Simulation summary

crystal & system & method & remark & ¹⁷O quadrupole coupling C_Q (eQV_zz/h) [MHz] \\
\hline
InGaZnO$_{4}$ in the amorphous state & O atom (bonded to 1 In and 2 Zn; 3.72 Å from the defect) at an O vacancy holding two H (charge 0; as two H on metals; the missing O was bonded to 2 In, 1 Ga and 1 Zn; nearest metals In at 2.1 Å, Zn at 2.2 Å, Ga at 2.3 Å, In at 2.6 Å and Zn at 3.0 Å) & LAK on r2SCAN geometries & such values missed their lab check; a learned potential made the glass & 2.69 \\